DFT results

With r2SCAN, we obtain for an O atom (bonded to 1 In and 2 Ga; to 1 In, 1 Ga and 1 Zn without the defect; 2.55 Å from the defect) at an O vacancy holding one H (charge -1; as H on metal; the missing O was bonded to 1 In, 1 Ga and 1 Zn; nearest metals Zn at 1.5 Å, Ga at 1.9 Å, In at 2.2 Å, Zn at 2.7 Å and In at 3.1 Å) in low-density a-InGaZnO4 (ρ = 5.24 g/cm³) (remark: such values missed their lab check; a learned potential made the glass; metals trap two of the electrons, and in HSE06 such forms are almost never as stable as charge +1) a ¹⁷O NMR quadrupolar coupling parameter C_Q of 5.30 MHz and a quadrupole asymmetry parameter η of 0.28.
Calculations on an O atom (bonded to 4 In at 2.15 to 2.23 Å) in amorphous In-Ga oxide (In:Ga = 1:1) (defect-free, quenched sample 3) with r²SCAN with semicore states (remark: such values missed their lab check; a learned potential made the glass) yield a ¹⁷O NMR quadrupolar coupling parameter C_Q of -2.35 MHz.
With LAK on r²SCAN geometries, we obtain for an O atom (bonded to 2 In and 1 Zn at 1.96 to 2.34 Å) in In-Ga-Zn oxide (amorphous, 3:1:2 metal atomic ratio) (defect-free, quenched sample 3) (remark: such values missed their lab check; a learned potential made the glass; the sign means little, as η is near 1) a ¹⁷O NMR quadrupolar coupling parameter C_Q of -4.35 MHz.
Calculations on an O atom (bonded to 1 In and 2 Ga; 3.53 Å from the defect) at an O vacancy holding two H (charge 0; as two H on metals; the missing O was bonded to 1 Ga and 3 Zn; nearest metals Ga at 1.8 Å, Zn at 2.0 Å, Zn at 2.2 Å, Zn at 2.2 Å and Ga at 3.0 Å) in In-Ga-Zn oxide (amorphous, 1:3:2 metal atomic ratio) with HSE06 on r²SCAN geometries (remark: such values missed their lab check; a learned potential made the glass) yield a ¹⁷O NMR quadrupolar coupling parameter C_Q of 5.71 MHz.